First-principles data

IrMn (P4/mmm, #123) by HSE06 hybrid DFT => density of states within about 0.4 eV of the Fermi level 0.759 states/eV per atom, spin polarisation near the Fermi level -5.92 %, shear modulus (Hill average) 83.82 GPa, Young's modulus (Hill average) 217.5 GPa, largest spin moment on one atom 4.203 μB, Poisson's ratio (Hill average) 0.297
ZrSn₃S₇Te (P3m1, #156), +1.6% axial strain in the [11̄00] direction by vdW-DF2 => density of states within about 0.4 eV of the Fermi level 0.185 states/eV per atom